Computed values

crystal	system	method	remark	result
Ru(0001) with a (2×2) overlayer of 0.25 ML O in hcp hollow sites	reaction [C6H6N]* + MoCl5 → Cl* + [C6H6N]MoCl4* at a full inhibitor layer of aniline (bound by aniline → C6H6N* + ½ H2; 4.0 per nm²), simulation cell cross-section 1.76 nm²	r²SCAN+rVV10	an unconfirmed saddle	partial charge of the reacting Ru atom at the transition state from Bader analysis 0.45 e; partial charge of the reacting N atom at the transition state from Bader analysis -1.20 e; partial charge of the reacting Mo atom at the transition state from Bader analysis 1.80 e; partial charge of the reacting Cl atom at the transition state from Bader analysis -0.56 e
Mo(110) + (2×1)-O(3-fold hollow) at θ = 1/2	reaction Ru(tmm)(CO)3 → Ru(tmm)(CO)2* + CO* (Ru(tmm)(CO)3 = tricarbonyl(trimethylenemethane)ruthenium), simulation cell cross-section 1.12 nm²	r²SCAN+rVV10	this method missed its lab check on barriers	transition-state energy referenced to the reactants at infinite separation -0.46 eV